Computed values

crystal & symmetry & system & functional & remark & result & expt. \\
\hline
HfZrN2 & P4/mmm & (110) surface, 11.3 Å film & MACE-MPA-0 (machine-learned potential) & - & specific surface energy 1.4 J/m2 & - \\
trigonal InGa3Se4 & P3m1, #156 & neutral missing indium atom, periodic cell with 32 atoms & PBE+D3 & doubtful: the moment doesn't fit the electron count, so bands are partly filled on this k-mesh & total spin magnetic moment of the cell 0.773 Bohr magnetons; highest spin moment of any atom 0.249 Bohr magnetons & - \\
tetragonal SiO2(110) surface & I-4, #82 & 18.8 Å thick film & MACE-MPA-0 (machine-learned potential) & doubtful & specific surface energy 1.6 J/m2 & SiO2 (amorphous): mean surface energy = 0.27 J/m² (surface enthalpy) \\
α-Li3BN2 & - & zinc-on-boron substitution, substitution level 1/4 & r2SCAN & - & total spin magnetic moment of the cell 1 Bohr magnetons; highest spin moment of any atom 0.281 Bohr magnetons & - \\
hexagonal Ge3Si3N8 & P-6, #174 & neutral missing germanium atom, periodic cell with 42 atoms & r2SCAN & - & total spin magnetic moment of the cell 4 Bohr magnetons; highest spin moment of any atom 0.674 Bohr magnetons & - \\
monoclinic Mg2AlIn & P2/m, #10 & neutral aluminum interstitial, vs. pure elements, 32 atoms/cell & LDA & doubtful: it includes the strain energy of another functional's geometry & formation energy E_f 0.8 eV & - \\
orthorhombic Hf3Co2Ge3(001) surface & Cmcm, #63 & 6.6 Å thick film & PBE & doubtful: it includes the strain energy of another functional's geometry & specific surface energy 1.6 J/m2 & - \\
HfPtSi2 & Pmc21 & (010) surface, 6.8 Å film & PBEsol & - & mean nearest-neighbor separation 2.502 Å; film thickness (nucleus to nucleus) 5.793 Å; separation of the closest pair of atoms 2.465 Å & - \\
rhombohedral CrSiTe3 & R-3, #148 & freestanding sheet, 1 layer thick & r2SCAN+D3(BJ) & - & net magnetic moment μ 0.6 μ_B/atom & - \\
Cd2STe & P3m1 & (11-20) surface, 8.6 Å film & PBE+D3(BJ) & - & E_vac − E_CBM 3.8 eV & - \\
TaGeC2 & P63mc & (10-10) surface, 14.1 Å film & r2SCAN+rVV10 & - & calculated band gap Eg 0.0 eV & - \\
orthorhombic Fe3CoPdNi & Amm2, #38 & platinum-on-palladium substitution, with 16.7% platinum & r2SCAN & doubtful: it relaxed to a cell whose proportions differ from the given one's by over 8% & density of states N(E) averaged over approximately EF ± 0.4 eV 0.748 states/eV per atom; spin polarization near EF -66.41 %; total spin magnetic moment of the cell 71.41 Bohr magnetons; highest spin moment of any atom 3.167 Bohr magnetons & - \\